Simulation summary

HSE gives a pair made of Hf incorporated on the Al sublattice and an O monovacancy in α-alumina [R3̄c, #167] (charge -1, spin 1, about C1 symmetry, nucleus: O with 4 Al at 1.82 to 1.97 Å, 3.15 Å from the atom with the most spin) (remark: the ground state is unsure) a p-orbital spin population in the atom's PAW sphere of 0.026 electrons.
HSE predicts that the Ir interstitial in monoclinic hafnium oxide (charge 0, spin 1/2, about C1 symmetry, nucleus: O with 4 Hf at 2.06 to 2.38 Å, 2.54 Å from the atom with the most spin) (remark: this charge is never the stable one) has a p-orbital spin population in the atom's PAW sphere of 0.011 electrons.